[HSE06] K2CrF8 [C2/m, monoclinic]: theoretical band gap = 2.3 eV